When Au1 Bi1 S2 [P3m1, no. 156] is calculated with PBEsol, the density of states within about 0.2 eV of the Fermi energy is 0.258 states/eV per atom and the mean magnitude of the group velocity on the Fermi surface is 5.357 10⁵ m/s.